r2SCAN meta-GGA run on substitutional B at the Σ5 (310)[001] symmetric tilt grain boundary in diamond-structure Si, Si-site substitutional, d = 1.9 Å from the boundary plane, q = -1, 1 solute per 0.94 nm² of boundary area (remark: not checked against measurements; no finite-size charge correction) finished: solute segregation energy, referenced to a substitutional site in bulk Si (negative values favour segregation) = 0.02 eV